1. rhombohedral ordered Cd0.75Zn0.25S [#166], at a pressure of 12 GPa: MACE-MPA-0 (machine-learned potential) volume per atom 17.5 Å3/atom
2. tetragonal ZnTiLa2Sb2O2 [#115]: DFT-HSE06 volume per atom 21.4 Å3/atom
3. monoclinic NbYPb2O6 [#12], biaxially strained by +1.6% in the (001) plane: DFT-PBEsol volume per atom 14.3 Å3/atom
4. Sc2NiAl4Ge2 [I4/mmm]: DFT-r2SCAN volume per atom 16.9 Å3/atom